At the rigid-ion Morse (force field) level, trigonal ordered Mg0.375Zn0.625O (space group P3m1) (38% unlike-species pairs, P3m1 ordering) shows a volume per atom of 11.8 Å³/atom. According to DFT-PBE, orthorhombic Ba2ScTaO6 (space group Amm2) (+1% [010] uniaxial strain) has a total energy per atom referenced to zero strain of 0.816 meV per atom and an axial stress under uniaxial loading (tensile positive) of 1.994 GPa. According to PBE+D3(BJ), monoclinic ZnSnF6 (zinc hexafluorostannate) (space group Pm) ((100) biaxial strain, ε = -1%) has an a-axis lattice constant of 4.193 Å, a b of 5.608 Å, a c-axis lattice parameter of 4.888 Å, a density ρ of 4.716 g cm⁻³, a mean NN distance of 1.949 Å and a shortest Sn–neighbor distance in the first coordination shell of 1.963 Å. According to MACE-MPA-0 (machine-learned potential), orthorhombic Mg5ZnO6 (space group Amm2) has a formation enthalpy of -2.58 eV per atom. According to DFT-PBEsol, orthorhombic ZrNbCrN3 (space group Imm2) (-2.25% (001) biaxial strain, out-of-plane dimension fixed) has a mean NN distance of 2.090 Å, a shortest Nb–neighbor distance in the first coordination shell of 2.110 Å and a d_max from Nb to its first coordination shell of 2.233 Å. According to DFT-PBE, monoclinic ordered Ge1.5Si1.5N4 (space group Cc) ((001) biaxial strain, ε = +0.75%) has a conduction-band effective mass of 0.37 m0. At the LAK level, triclinic LiBiV4O12 (space group P-1) (at p = 2.5 GPa) shows a volume per atom of 11.9 Å³/atom. According to DFT (r2SCAN), B2 ScRh (space group Pm-3m) has a bulk modulus K of 150 GPa. According to r²SCAN+D3(BJ), SnSSe (space group Cm) (-2% biaxial strain in the (001) plane) has a harmonic mean of the directional hole effective masses of 0.436 m0, a total energy per atom referenced to zero strain of 5.192 meV per atom and a mean in-plane normal stress in the tension-positive convention of -1.709 GPa. At the DFT (LDA) level, triclinic TiGeSi2N4O2 (space group P1) (+2.4% [010] uniaxial strain, lateral dimensions fixed) shows a calculated direct gap Eg,dir of 2.688 eV. At the Vashishta (force field) level, triclinic SiO2 (silica) (space group P1) ((001) biaxial strain, ε = +1%) shows a total energy per atom referenced to zero strain of 0.531 meV per atom and a mean in-plane normal stress in the tension-positive convention of 0.498 GPa. According to DFT (LDA), monoclinic CoNi3GeSi3 (space group Pm) ((001) biaxial strain, ε = -2.4%) has a d_max from Si to its first coordination shell of 2.646 Å and an εzz (z normal to the (001) plane) of 2.502 %. At the rev-vdW-DF2 level, trigonal GeBi3SbTe7 (space group P3m1) (-2.4% [11-20] uniaxial strain) (remark: doubtful: the gap is so narrow that the bands may be inverted) shows a harmonic mean of the directional hole effective masses of 0.072 m0. At the DFT-PBEsol level, monoclinic InGaAl2As2Sb2 (space group Cc) shows a calculated energy band gap of 0.18 eV. According to DFT-PBEsol, orthorhombic TiMoP (space group Pmn21) ((001) biaxial strain, ε = -1.2%) has an a-axis lattice constant of 3.260 Å, a b of 6.428 Å, a c-axis lattice parameter of 7.889 Å, a density ρ of 7.021 g cm⁻³, a mean NN distance of 2.424 Å and a shortest Ti–neighbor distance in the first coordination shell of 2.396 Å. At the DFT-PBEsol level, Sn3GeSi8 (space group Cm) (-1% uniaxial strain along [010]) shows a d_max from Sn to its first coordination shell of 2.616 Å and a mean transverse strain ε_trans of 0.190 %.